Computed values

crystal, symmetry, theory, remark, result
Cs4TeSSe4, #8, WC, doubtful: it includes the strain energy of another functional's geometry, E_f -0.8 eV atom⁻¹
CuFeCoSnGe, #51, AM05, doubtful: it includes the strain energy of another functional's geometry, ΔE_mix vs. Pmma CuFeCoGe2 and Pmma CuFeCoSn2 24.07 meV/atom